Calculations on Bi<sub>2</sub>O<sub>6</sub>PbZr (space group R3, rhombohedral) with PW91 (remark: doubtful) yield a m<sub>e</sub>* of 0.83 m_e.
Calculations on ordered Mg<sub>0.5</sub>Zn<sub>0.5</sub>O (space group C2/m, monoclinic) (-3.6% uniaxial strain along [100]) with r²SCAN yield a m<sub>e</sub>* of 0.31 m_e.
With TASK, we obtain for ZB AsGa a m<sub>e</sub>* of 0.08 m_e. As measured, AsGa (F-43m) has an electron mass of 0.067 m_e (bulk).
With r²SCAN, we obtain for I<sub>6</sub>K<sub>3</sub>Mo (space group Fm-3m, cubic) (on the lattice of K3MoBr6) (remark: doubtful) a m<sub>e</sub>* of 0.82 m_e.
With WC, we obtain for LuNaO<sub>6</sub>Ti<sub>2</sub> (space group Amm2, orthorhombic) a m<sub>e</sub>* of 1.45 m_e.
Calculations on AsS<sub>3</sub>Tl<sub>3</sub> (space group R3m, rhombohedral) (+2% biaxial strain in the (11-20) plane, other dimensions held) with GGA-PBEsol yield a m<sub>e</sub>* of 0.35 m_e.
Calculations on LiNaNbO<sub>6</sub>Ta (space group C2, monoclinic) with GGA-PBE (remark: doubtful) yield a m<sub>e</sub>* of 3.21 m_e.
Calculations on AlCu<sub>4</sub>In<sub>3</sub>O<sub>8</sub> (space group P2/m, monoclinic) (-0.5% uniaxial strain along [001]) with r²SCAN yield a m<sub>e</sub>* of 0.52 m_e.
Calculations on zinc-blende GaP (space group F-43m) (+1.5% shear strain between [110] and [001]) with PBE+D3(BJ) yield a m<sub>e</sub>* of 0.19 m_e. As measured, GaP (F-43m) has an electron mass of 0.25 m_e (n-type, cyclotron mass, B along [100], pulsed-field cyclotron resonance).
With r²SCAN, we obtain for paraelectric LiNbO<sub>3</sub> (remark: doubtful) a m<sub>e</sub>* of 0.62 m_e.
Calculations on Bi<sub>2</sub>MgS<sub>6</sub>Ti (space group R3, rhombohedral) with GGA-PBEsol yield a m<sub>e</sub>* of 1.06 m_e.
Calculations on Cd<sub>2</sub>Se<sub>4</sub>TeZn<sub>3</sub> (space group Imm2, orthorhombic) (+1.5% biaxial strain in the (001) plane) with revPBE yield a m<sub>e</sub>* of 0.07 m_e.